Q: What does r²SCAN+rVV10 give for the (0001) facet of NbS in No. 187?
A: The specific surface energy is 1.36 J m-2.

Task: estimate the r²SCAN result for NiPdSi in No. 189.
Answer: modulus of rigidity 70 GPa and elastic modulus 189 GPa

Task: estimate the r²SCAN+rVV10 result for LiCdInSe3 in P21.
Answer: mean sound velocity (Debye average) 1.91 km/s, max. P-wave velocity V<sub>P</sub> over all directions 3.77 km/s, min. single-crystal sound speed (all directions) 1.56 km/s, polycrystalline acoustic impedance 16.9 MRayl and Cahill's glass limit of the phonon thermal conductivity at 300 K 0.41 W m⁻¹ K⁻¹

Task: estimate the r²SCAN result for the (021) surface of Ga2V3O8 in Cmce.
Answer: specific surface energy 1.02 J m-2

Q: What does r²SCAN give for Ir2GaGe2 in P-3m1?
A: The computed E<sub>gap</sub> is 0.00 eV.

Task: estimate the r²SCAN result for the (310) facet of Mg<sub>3</sub>GaN in No. 221.
Answer: E<sub>vac</sub> − E<sub>F</sub> 3.57 eV

Q: What does r²SCAN give for ScHfN<sub>2</sub> in No. 166?
A: The modulus of rigidity is 186 GPa and the elastic modulus is 444 GPa.

Task: estimate the r²SCAN result for KAgIn in No. 11.
Answer: B<sub>0</sub> 20 GPa

Q: What does r²SCAN give for CuAuAl<sub>2</sub>O<sub>4</sub> in No. 187?
A: The E<sub>f</sub> is -2.18 eV atom⁻¹.

Q: What does a fit to the RPA's screening (on r²SCAN's bands) give for Cd<sub>4</sub>BeS<sub>5</sub> in No. 82?
A: The inverse screening length is 1.26 Å⁻¹.

Q: What does r²SCAN give for AgCdInSe<sub>3</sub> in No. 8?
A: The electronic contribution to the dielectric constant from r2SCAN is 8.32.

Task: estimate the r²SCAN result for ilmenite-type CdTiO<sub>3</sub>.
Answer: electron effective mass m* 2.34 m_e